Calculated properties

* Sc3P2Te in P63/mmc: r2SCAN σ_abs/V for a small spherical nanoparticle in water at λ = 400–700 nm 12 μm²/μm³, σ_abs/V for a small spherical nanoparticle in water at λ = 700–1350 nm 7.3 μm²/μm³
* B2CoRuY in No. 119: r2SCAN ρλ product along the least favorable axis 54.5 ×10⁻¹⁶ Ω m²
* Sr2Ti2As2OF2 in I4/mmm: r2SCAN band gap pressure coefficient -4.4 meV/GPa, calculated dE_g/d ln V 0.34 eV, calculated V(∂E_g^dir/∂V) 0.23 eV, volume scaling exponent of the magnetic moment 1.03, bulk modulus under hydrostatic loading 75.8 GPa
* ordered W0.5Mo0.5SeS in No. 187: r2SCAN+rVV10 5d-projected electron count per W site in the occupied bands 4.9, VBM-referenced center of mass of the occupied W 5d partial DOS -3.98 eV, 4d-projected electron count per Mo site in the occupied bands 5.3, VBM-referenced center of mass of the occupied Mo 4d partial DOS -2.94 eV, 4p-projected electron count per Se site in the occupied bands 4.2, VBM-referenced center of mass of the occupied Se 4p partial DOS -3.46 eV
* Br8InNaSn2 in No. 10: r2SCAN+rVV10 calculated minimum direct band gap 1.81 eV, calculated band gap with SOC 1.66 eV
* Ga3Ir4Mg in No. 123: r2SCAN nearest-neighbour bond length d(Ir–Ga) 2.60 angstrom, nearest-neighbour bond length d(Mg–Ir) 2.65 angstrom
* MoO8RbS2 in No. 147: r2SCAN+U modulus of the molybdenum nuclear quadrupole coupling e²Qq/h 1.26 MHz, highest NQR transition frequency for Mo 0.379 MHz, V_zz at the S nucleus -3.31 ×10²¹ V/m², EFG asymmetry parameter η at the S site 0.00, modulus of the sulfur nuclear quadrupole coupling e²Qq/h 5.56 MHz, highest NQR transition frequency for S 2.78 MHz
* AlFrH2 in No. 63: r2SCAN + spin-orbit coupling SOC-induced valence-band spin splitting 0.00 meV, VB spin-splitting coefficient α 0.00 eV Å, spin splitting of the conduction band 0.00 meV, conduction band spin splitting parameter α_c 0.00 eV Å